Computed values

LDA predicts that a neutral interstitial Li atom in γ-GaSe (Ga-rich case, periodic cell with 28 atoms) (remark: doubtful: it includes the strain energy of another functional's geometry) has a formation enthalpy of -0.44 eV. AM05 predicts that a neutral H interstitial in TaWN2 in Pmm2 (24-atom cell, from the pure elements) (remark: doubtful: it includes the strain energy of another functional's geometry) has a formation enthalpy of 1.32 eV. LDA gives a neutral vacancy on the Zr sublattice in ZrN in P63/mmc (N-rich case, periodic cell with 36 atoms) (remark: doubtful: it includes the strain energy of another functional's geometry) a formation enthalpy of 0.78 eV. MACE-MPA-0 (machine-learned potential) predicts that a neutral Ti vacancy (site 1 of 3) in NbTi3O8 in Pmm2 (24-atom cell, from the pure elements) has a formation enthalpy of 9.45 eV. r2SCAN+SOC gives a neutral vacancy on the N sublattice (site 2 of 4) in Ti2HfN3 in P2/m (relative to the pure elements, supercell of 24 atoms) (remark: doubtful: it includes the strain energy of another functional's geometry) a formation enthalpy of 3.54 eV. LDA gives a neutral Ti vacancy in Ti4H5 in P-42m (36-atom cell, H-rich) (remark: doubtful: it includes the strain energy of another functional's geometry) a formation enthalpy of 1.73 eV. PBE gives a neutral vacancy on the O sublattice (next to 2 Si) in GeSiN2O in Cm (relative to the pure elements, supercell of 30 atoms) a formation enthalpy of 5.61 eV. PBEsol predicts that a neutral interstitial Li atom in SiO2 in Pna21 (Si-rich case, periodic cell with 24 atoms) (remark: doubtful: it includes the strain energy of another functional's geometry) has a formation enthalpy of 1.36 eV. PBE gives a neutral Al-on-Ga antisite defect in Al5GaN6 in P3m1 (relative to the pure elements, supercell of 48 atoms) (remark: doubtful: it includes the strain energy of another functional's geometry) a formation enthalpy of -2.05 eV. PBE predicts that a neutral Ga-on-As antisite defect (next to 3 Ga and 1 In) in GaIn2PAs2 in P3m1 (relative to the pure elements, supercell of 24 atoms) (remark: doubtful) has a formation enthalpy of 1.61 eV. PBEsol gives a neutral S-on-As antisite in AgAsS2 in R-3 (24-atom cell, from the pure elements) a formation enthalpy of 1.29 eV. PET-OMat-S (machine-learned potential) gives a neutral vacancy on the S sublattice (next to 4 Zn) in Zn2HgCdS4 in P3m1 (relative to the pure elements, supercell of 32 atoms) a formation enthalpy of 3.41 eV.